Calculated properties

isolated P adatom on Ag(111); r²SCAN+rVV10; minimum adatom–Ag distance in the ground-state adsorption geometry 2.41 Å; Δz from the clean surface's topmost atom, at the most stable binding site 1.67 Å; net atomic charge from Bader analysis at the most stable site -0.27 e; abs(μ_spin) on the adatom (Hirshfeld, lowest site) 0.00 μ_B; hcp versus fcc hollow energy difference, hcp minus fcc 0.083 eV